1. reaction Ru(EtCp)2* → Ru(cyclo[C(CH2CH3)CCHCHCH])(EtCp)* + H* on Ru(10-15) precovered with 11.8 H per nm², simulation cell of 1.69 nm² in the surface plane: rev-vdW-DF2 (remark: this method missed its lab check on clean surfaces' barriers) energy of the transition state relative to the gas-phase reactant -0.84 eV, energy of the transition state less that on the clean surface, both relative to the gas 1.67 eV
2. conversion of adsorbed Si2H6 to 2 SiH3 adsorbates on acac/Ir(111) at a surface ligand density of 3.1 nm⁻², 1.61 nm² cell, acac: acetylacetonate: rev-vdW-DF2 (remark: this method missed its lab check on clean surfaces' barriers; the layer has a lower arrangement that the search missed; the layer rearranges into a higher form than its reference, and a lower one may exist; the search may have missed a lower arrangement of the layer; the path may rise further; any barrier to entering the layer is left out; only an estimate, as no saddle converged) energy of the transition state relative to the gas-phase reactant 0.25 eV